DFT results

Compound; Symmetry; System; Method; Remark; Result
clean tungsten (110) surface; -; "TaCl5 adsorbed on a full inhibitor layer of butanethiol (bound by BuSH → C4H9* + S* + ½ H2; 2.7 per nm²), slab cell with a surface area of 1.48 nm²"; transition-state theory on r²SCAN+rVV10; "not checked against measurements; it binds more strongly between the inhibitors; rates may be too high at low temperature; with estimated vibrations"; "Arrhenius parameter E_a of molecular desorption at 400 °C 0.70 eV; log10(ν_des / s⁻¹) for desorption of the intact molecule at 400 °C 16.7; log10 of the rate constant for non-dissociative desorption in s⁻¹ at 250 °C 9.9; log10 of the rate constant for non-dissociative desorption in s⁻¹ at 400 °C 11.4; log10 of the rate constant for non-dissociative desorption in s⁻¹ at 550 °C 12.4"
Si-terminated CoSi2(111) slab with Sc substituted at one Si site 1.5 Å below the surface; -; -; BEEF-vdW on rescaled rev-vdW-DF2 geometries; "the same calculation in rev-vdW-DF2 missed its lab check on pure metals; the thin clean slab is slightly more stable with its upper planes slid"; "formation energy of substitutional Sc on the Si site (referenced to the elemental solids) 0.30 eV; segregation energy E_seg with respect to the same type of site at a depth of 6.1 Å (negative if this site is favoured) -0.05 eV"
CH3Cl(ads) on Mo3Si(110) with Si termination; -; -; RPBE//rev-vdW-DF2; the same calculation in rev-vdW-DF2 missed its lab check; "ΔE_ads (negative for stable adsorption) 0.08 eV; formation energy (gas-phase references: CH4, HCl, H2) 1.02 eV"
amorphous TiO2 with 4.1 OH per nm²; -; reaction Hf(OiPr)4 → Hf(OiPr)3* + OiPr* (Hf(OiPr)4 = tetraisopropoxohafnium), 1.46 nm² cell, gas at 10 Pa; transition-state theory on r²SCAN+rVV10; "this method missed its lab check on sticking probabilities; a lower path may exist; one patch of a glass that a learned potential made"; "log10 of the attempt frequency for reaction from the adsorbed state in s⁻¹ at 250 °C 14.1; log10[k(250 °C)/s⁻¹] for the adsorbed precursor state reacting 6.0"
elementary step CF3C(O)CCOH* + * → CF3C(O)CCO* + H* on Ir(211); -; -; rev-vdW-DF2; -; "O–H distance in the transition state, breaking bond 1.33 angstrom; magnitude of the TS imaginary frequency with the slab atoms held fixed 1155 cm^-1; transition-state net Bader charge of the adsorbate -0.57 e; zero-point vibrational energy correction to the forward reaction barrier -0.20 eV"
adsorbate-free Co(0001); -; "reaction SiMe3* → SiMe2* + Me* (further dissociation; following SiMe3(NMe2) → SiMe3* + NMe2*; the grafted Si is bonded to three Co of the surface), lateral cell area of 0.84 nm²"; r²SCAN+rVV10; -; "Bader charge on the reacting Co atom in the transition state -0.08 e; Bader charge on the reacting Si atom in the transition state 1.88 e; Bader charge on the reacting C atom in the transition state -0.47 e"
gas-phase ion-pair formation e⁻ + TeHMe → TeMe⁺ + H⁻ + e⁻; -; -; CCSD(T)//ωB97X-D3(BJ); not checked against measurements; 0 K thermochemical limit for the reaction 10.30 eV
hydrogen interstitial (H_i) in a-In-Ga-Zn-O with In:Ga:Zn = 1:4:1; -; charge -1, H coordinated by 2 Ga (1.57 Å, 1.81 Å), nearest-neighbour O of H at 2.25 Å; DFT-r2SCAN; "a learned potential made the glass; this method's wavenumbers just missed their lab check"; "top harmonic frequency among the H vibrations 1956 cm^-1; Bader charge on H -0.45 e"
BH3 + CO dissociation channel of the isolated BH3(CO) molecule; -; -; B2GP-PLYP-D3(BJ)//ωB97X-D3(BJ); not checked against measurements; D_0 1.02 eV
cyclo[CH2CH2CH2CH2CHCH] adsorbed on Si/Ti-terminated C54-TiSi2(131) (axes a < b < c); -; -; detailed balance with unit sticking on optB88-vdW//rev-vdW-DF2; the same calculation in rev-vdW-DF2 missed its lab check on binding energies; "log10 of the desorption rate constant in s⁻¹ at 200 °C 6.0; log10 of the desorption rate constant in s⁻¹ at 300 °C 8.1; log10 of the desorption rate constant in s⁻¹ at 400 °C 9.5"
[Si(C2H3O2)(OH)4]- (solvent: water); -; "trigonal bipyramidal, singlet, ligand bound by 1 carboxyl O; ligand, in any protonation state: acetate"; ωB97M-V/SMD//B3LYP-D4 with no outer waters; -; "partial charge on Si from IAO population analysis 1.86 e; intrinsic atomic orbital charge on the acetate ligand -0.63 e; average IAO charge per hydroxide ligand -0.56 e; IAO partial charge of the most positively charged hydrogen atom 0.401 e"
As-doped Si3Ge (P-4m2, 0.694% of Si sites substituted, 2.5×10²⁰ cm⁻³); -; ordered alloy, periodic array of neutral dopants, site beside 2 Si and 2 Ge, at the undoped r2SCAN lattice, site symmetry mm2, no spin-orbit coupling; DFT-r2SCAN; "not checked against measurements; another form is close in energy, and other methods may prefer it"; "change in VBM energy due to doping, with the host atom cores as reference -0.014 eV; band-unfolding weight of the VBM state 99 %; As share of the VB edge 0.4 %; change in CBM energy due to doping, with the host atom cores as reference -0.021 eV; Bloch character retained by the conduction band edge 100 %; fraction of the conduction band edge state on arsenic 0.8 %"
a-Si3N4 slab terminated by NH2 (4.3 nm⁻²) and NH (4.3 nm⁻²); -; reaction N-H* + SiH4 → N-SiH3* + H2, A = 1.16 nm², P = 10 Pa; transition-state theory on rev-vdW-DF2//r²SCAN+rVV10; "this method missed its lab check on sticking probabilities; its edge-sharing tetrahedra may be unusually reactive; one patch of a glass that a learned potential made; the saddle may be that of another motion; the slab has a lower form"; "Arrhenius activation energy of the surface reaction starting from the adsorbed state at 250 °C 1.42 eV; log10[k(250 °C)/s⁻¹] for the adsorbed precursor state reacting -2.7; log k_b (base 10, backward reaction, s⁻¹) at 250 °C -8.4; log10 of the fraction of impinging molecules that react at 250 °C -15.1"
CH3C(O)O on Mo(111); -; -; r²SCAN+rVV10//rev-vdW-DF2; the same calculation in rev-vdW-DF2 missed its lab check; formation energy (gas-phase references: CH4, H2O, H2) 0.03 eV
silicon; Fd-3m; Al replacing Si at the 90° Lomer dislocation, Burgers vector 1/2⟨110⟩, line along ⟨110⟩, glide plane (001), core structure: 5/7 ring, one defect per 15.4 Å of line; DFT-r2SCAN; "this method missed its lab check; the crystal between the cell's cores is strongly sheared"; E_b to the dislocation (q = -1, E_b > 0 attractive) 0.99 eV
amorphous In-Ga-Zn oxide (In:Ga:Zn = 1:3:2); -; "Ga atom (bonded to 4 O; 3.98 Å from the defect) at an O vacancy holding one H (charge +1; as H on metal; the missing O was bonded to 1 Ga and 3 Zn; nearest metals Ga at 1.7 Å, Zn at 2.1 Å, Zn at 2.1 Å, Zn at 2.3 Å and Ga at 3.0 Å)"; LAK on r²SCAN geometries; "such values missed their lab check; a learned potential made the glass"; ⁷¹Ga quadrupolar coupling constant C_Q 6.6 MHz
RuTi; Pm-3m; shear displacement of 1/2[11-1] across the (112) slip plane; LDA on r²SCAN geometries; not checked against measurements; "unstable stacking energy, atoms relaxed only perpendicular to the fault plane 1728 mJ/m²; generalized stacking fault energy (GSFE) at the end of the slip path, relaxed only normal to the fault plane 1438 mJ/m²"
a-Al2O3 with an OH site density of 7.2 sites/nm²; -; reaction O-H* + SiHCl3 → O-SiHCl2* + HCl, A = 1.11 nm², P = 10 Pa; transition-state theory on r²SCAN+rVV10; "this method missed its lab check on sticking probabilities; one patch of a glass that a learned potential made; other bonds change too; the slab has a lower form"; "log k_b (base 10, backward reaction, s⁻¹) at 250 °C 5.7; log10 of the fraction of impinging molecules that react at 250 °C 0.0"
HfOsSi; P-62m; -; DFT-PBEsol; "not checked against measurements; the phonons aren't converged; the lattice has imaginary phonons at 295 K in one or more functionals"; "ρλ along the a axis at constant λ 32.6 ×10⁻¹⁶ Ω m²; c-axis ρ₀λ figure of merit in the constant-mean-free-path approximation 6.76 ×10⁻¹⁶ Ω m²; direction-averaged ρ₀λ product (constant mean free path approximation) 14.3 ×10⁻¹⁶ Ω m²"
Sc_i in amorphous SiO2; -; total cell charge +3, mean over cells of the lowest-energy site; DFT-r2SCAN; "this method missed its lab check; a learned potential made the glass"; first-neighbour distance of the Sc atom 2.00 angstrom
vitreous Ga2O3; -; reaction Ga-O + H2O → Ga-OH + H-O of one molecule with one Ga-O bond, for one representative 1.84 Å Ga–O bond, attacked Ga coordinated by 4 O, leaving O by 3 Ga, at 114° and 114° to the breaking bond; r²SCAN+rVV10; "a learned potential made the glass; other bonds change too"; change in zero-point energy on forming the prereaction complex from the gas-phase molecule and the empty glass 0.14 eV
molybdenum monocarbide; P-6m2; shear displacement of 1/3[2-1-10] across the (01-11) slip plane; RPBE on r²SCAN geometries; not checked against measurements; unstable stacking energy, atoms relaxed only perpendicular to the fault plane 2769 mJ/m²
bulk SiGe (F-43m) in which Al substitutes for 6.25% of the Si (N_Al = 1.5×10²¹ cm⁻³); -; atomically ordered alloy, neutral dopants on a regular lattice, r2SCAN cell of the dopant-free crystal, SOC off; DFT-r2SCAN; the same calculation in HSE06 missed its lab check; "hole optical effective mass 0.353 m_0; unscreened plasma frequency 2.39 eV"
gas-phase reaction GeEt4 → GeEt3 + Et; -; -; PBE0-D3(BJ); -; "bond strength as the dissociation enthalpy at T = 298 K 307.9 kJ mol⁻¹; reaction entropy at 298 K and 1 bar 207 J/(mol K)"
InNbS2; P-6m2; -; PBEsol + Boltzmann transport with electron-phonon scattering; the same calculation in r2SCAN missed its lab check; "electrical resistivity due to phonon scattering at 295 K, current along a 54.7 μΩ-cm; c-axis phonon-limited resistivity at 295 K 50.3 μΩ-cm; phonon-limited resistivity 3/Tr(σ) at 295 K 53.2 μΩ-cm; λ_mfp at 295 K, from ρλ/ρ_e-ph 5.49 nm"
Ni8Bi8SI; P4; r2SCAN structure; r²SCAN + spin-orbit coupling; -; Fermi velocity averaged over the Fermi surface 2.93 ×10⁵ m/s
neutral Sc atom interacting with a neutral Sr atom in vacuum; -; lowest state identified, spin-unrestricted SCF; scalar-relativistic r²SCAN; -; "⟨S²⟩ value at R = 0.6 Å 3.75; ⟨S²⟩ value at R = 0.7 Å 3.76; ⟨S²⟩ value at R = 0.8 Å 3.76; ⟨S²⟩ value at R = 0.9 Å 3.76; ⟨S²⟩ value at R = 1 Å 3.77; ⟨S²⟩ value at R = 1.1 Å 8.76"
zinc-blende SiGe; F-43m; interstitial Cu, an ordered alloy, charge 0, spin 1/2, about Td symmetry, nucleus: Si with 4 Ge at 2.40 Å, 4.61 Å from the atom with the most spin, mean of 12 alike; r²SCAN on HSE06 geometries; "probably depends on the cell's size; the isotropic part lacks core polarization"; "²⁹Si a_iso -4.25 MHz; anisotropic ²⁹Si hyperfine constant b (A∥ = a + 2b) -1.23 MHz"
low-density amorphous structure of InGaZnO4 at 5.24 grams per cubic centimetre; -; "In atom (bonded to 5 O; 3.91 Å from the defect) at interstitial H (charge -1; as H on metal; nearest metals Zn at 1.8 Å, In at 1.9 Å, In at 2.8 Å, Ga at 2.8 Å and In at 3.1 Å)"; DFT-r2SCAN; "such values missed their lab check, which had only other elements; a learned potential made the glass; usually not the lowest form at this charge"; "indium-115 quadrupolar coupling C_Q 259 MHz; EFG asymmetry parameter η 0.28"
the reaction CH2CH* → C2H2* + H* on Cu(111); -; -; harmonic transition-state theory on rev-vdW-DF2; this method missed its lab check on barriers; "log10(k_1/s⁻¹), forward step, T = 200 °C 5.2; log10(k_1/s⁻¹), forward step, T = 300 °C 6.4; log10(k_1/s⁻¹), forward step, T = 400 °C 7.4; log10 of the backward rate constant in site⁻¹ s⁻¹ at 300 °C and unit coverages 6.3"
the gas-phase dissociative ionization e⁻ + Ru(allyl)Cl(CO)2 → RuCl(CO)2 + allyl⁺ + 2 e⁻; -; -; ωB97M-V//ωB97X-D3(BJ); not checked against measurements; 0 K thermochemical limit for the reaction 10.28 eV
clean ruthenium (0001) surface; -; reaction Ta(NtBu)(NMe2)3 → Ta(NtBu)(NMe2)2* + NMe2* (Ta(NtBu)(NMe2)3 = (tert-butylimido)tris(dimethylamido)tantalum), slab cell with a surface area of 1.01 nm²; r²SCAN+rVV10; not checked against measurements; reaction energy to the adsorbed products, relative to the separated reactants -4.38 eV